amorphous InGaZnO4 with a low mass density of 5.53 g cm⁻³, O atom (bonded to 3 Ga at 1.82 to 2.10 Å), pristine, quenched model 1 | r²SCAN (remark: such values missed their lab check; a learned potential made the glass) | ¹⁷O C_Q: 5.24 MHz | electric field gradient asymmetry parameter: 0.67